First-principles data

Calculations on FeCoF4 (No. 65) (under uniaxial strain of -2.4% in the [010] direction) with SevenNet-0 (machine-learned potential) (remark: without LO-TO splitting) yield a top zone-centre optical mode of 459 cm⁻¹.

With PET-OMat-S (machine-learned potential), we obtain for YScAlN3 (No. 44) (under uniaxial strain of +2.4% in the [001] direction) a V/N of 12 Å³ per atom.

With GLLB-SC, we obtain for a freestanding sheet of diarsenic tritelluride (both in-plane lattice constants changed by +1.2%) a conduction-band effective mass of 0.11 m_0.

With PBEsol, we obtain for CeFeCoGe2 (No. 119) ((001) biaxial strain, ε = +1%) (remark: doubtful) an electronic density of states near the Fermi level (within about 0.2 eV) of 1.166 states/eV per atom.